TASK predicts that C substituting for O, with extra H, close to the interface of amorphous Al2O3 with bixbyite-type In2O3(001) (within non-crystalline Al2O3, 0.4 Å from interface no. 1) (remark: one site in one model; shallow levels aren't counted; the passivant doesn't stay bonded at the defect; a nearby site is lower; a lower state of another sort isn't counted; includes a wider rearrangement of the stack; its depth differs with its charge) has an energetically favoured defect charge with the Fermi level at the VB edge of bixbyite-type In2O3 of 7 e and a stable defect charge at EF − E_VBM = Eg in bixbyite In2O3 of -1 e.